Calculated properties

Calculations on SnF2 in P4/nmm with HSE06 yield a calculated electronic band gap of 4.00 eV.
Calculations on Cr₂Fe in Fmmm with r2SCAN yield a density of states within about 0.2 eV of the Fermi energy of 0.680 states/eV per atom, a Fermi-surface average of vF of 4.201 10⁵ m/s, a spin polarization P close to the Fermi level of 19.64 % and a maximum local spin moment of 2.482 Bohr magnetons.
With AM05, we obtain for YSn₂N₃ in I4/mmm a calculated electronic band gap of 0.00 eV.
Calculations on NiAu8In5 in Amm2 with r2SCAN yield a density of states within about 0.4 eV of the Fermi energy of 0.328 states/eV per atom.
With PBEsol+DMFT, we obtain for SrCoSb in P63/mmc (on the lattice of SrPdSb) a maximum PM-phase persistent d-shell moment of 1.821 Bohr magnetons and a highest instantaneous on-site magnetic moment of the d electrons of 1.904 Bohr magnetons.
With r²SCAN+rVV10, we obtain for Mn₄PdPtNi₄ in P4/m a density of states within about 0.2 eV of the Fermi energy of 0.533 states/eV per atom, a spin polarization P close to the Fermi level of -37.51 %, a maximum local spin moment of 3.797 Bohr magnetons and an orbital magnetic moment μL of the most magnetic species of 0.009 Bohr magnetons.
Calculations on tetragonal yttrium dicarbide (+5.4% shear strain between [100] and [001]) with vdW-DF yield a density of states within about 0.2 eV of the Fermi energy of 0.262 states/eV per atom and a Fermi-surface average of vF of 9.019 10⁵ m/s.
With PBEsol, we obtain for CaMgPb₂P₄ in Aem2 a cell volume per atom of 28.4 Å^3/atom.
With HSE06+D3(BJ), we obtain for ordered Mg₀.₅Zn₀.₅CaO₂ in Pmm2 a calculated electronic band gap of 3.03 eV.
Calculations on Ag2ScAsSe4 in Imma with PET-MAD-S 1.6 (machine-learned potential) (remark: without LO-TO splitting) yield a highest phonon wavenumber at q = 0 (without LO–TO splitting) of 249 cm-1.
Calculations on Sn₃HfS₃Se₅ in P3m1 with MS2 yield a calculated electronic band gap of 0.97 eV.
With PBEsol+DMFT, we obtain for IrNiCuAl₂ in P3m1 (at 3 GPa) (remark: doubtful: differences from other cells or methods may come from unequal k-meshes, smearings or other settings) a maximum PM-phase persistent d-shell moment of 0.035 Bohr magnetons and a highest instantaneous on-site magnetic moment of the d electrons of 0.934 Bohr magnetons.